DFT results

rev-vdW-DF2 predicts that an ordered monolayer of the silanetriol C4H12O3Si (O-H* + R-Si(OH)3 → O-Si(OH)2R* + H2O, R = butyl) on SiO2(0001) (α-quartz, 9.7 geminal SiOH/nm²) (molecules packed at 3.25 per nm², 2 to a cell) (remark: this kind of calculation missed its lab check; such changes were mostly too negative; the silanes aren't cross-linked; includes a rearrangement of the surface) has a work function change upon coating (vacuum level shift, no band bending) of -0.31 eV.
rev-vdW-DF2 predicts that an ordered monolayer of the carboxylic acid C13H26O2 (R-COOH → RCOO* + ½ H2, R = dodecyl) on clean copper (111) surface (molecules packed at 4.55 per nm², 1 to a cell) (remark: this kind of calculation missed its lab check; such changes were mostly too negative) has a work function change upon coating of -1.07 eV.